DFT results

Pd2SnTe4Se2 in P3m1, lattice fixed to that of TiPd2Te4Se2 by PBE+D3(BJ) => mean distance to the nearest neighbour 2.718 Å, mean distance from the Sn site to its 6 nearest neighbours 2.983 Å
Ga3Pt5 in Cmmm by MACE-MPA-0 (machine-learned potential) => formation energy -0.57 eV/atom
Zn7Nb6 in R-3m, ε_biax = -1.5% in the (0001) plane by LDA (remark: doubtful) => energy relative to the unstrained cell 7.648 meV/atom
GeSi7C8 in P3m1 by rVV10 (remark: doubtful: the result may have an error that comes from the set-up or the analysis) => mean electron effective mass 0.38 m_e
AlB2N3 in P63mc by LDA => calculated band gap 3.58 eV
GaYN2 in P4/mmm by PBEsol (remark: doubtful) => density of states within about 0.2 eV of the Fermi level 0.136 states/eV per atom
ordered PbSi0.5Ge0.5N2 in P3m1, ε_biax = +1% in the (0001) plane by PBE+D3(BJ) => lattice constant a 3.213 Å, lattice constant c 14.36 Å, density 7.386 g/cm³, mean distance to the nearest neighbour 1.939 Å, shortest distance from Pb to its first shell of neighbours 2.264 Å, longest distance from Pb to its first shell of neighbours 2.267 Å
Pb3ZnS3Se in Pm by PET-MAD-S 1.6+D3(BJ) (machine-learned potential) => formation energy -0.62 eV/atom
Al4ThC4 in I4/m by PET-OMat-S (machine-learned potential) => elastic constant C44 77.89 GPa, Poisson's ratio (Hill average) 0.247, longitudinal speed of sound in a polycrystal 7.055 km/s, transverse speed of sound in a polycrystal 4.087 km/s, elastic Debye temperature 579.2 K
ordered In0.5Ga0.5Sb in F-43m by PET-MAD-S 1.6 (machine-learned potential) => shear modulus (Hill average) 23.66 GPa, Young's modulus (Hill average) 60.19 GPa, highest zone-centre vibration of the computed cell 199.8 cm⁻¹, energy relative to the R3m order -0.055 meV/atom, Poisson's ratio (Hill average) 0.272, Vickers hardness (empirical estimate) 3.573 GPa
ZrTiSi2 in Pmmm, at 4 GPa by PBEsol => volume 15.4 Å³/atom
FePdLaGe2 in F222, (001)-plane biaxial strain: -2.4%, cell clamped out of plane by PBEsol => density of states within about 0.4 eV of the Fermi level 0.768 states/eV per atom, largest spin moment on one atom 1.902 μB, energy relative to the unstrained cell 17.26 meV/atom, mean in-plane stress, positive in tension -6.493 GPa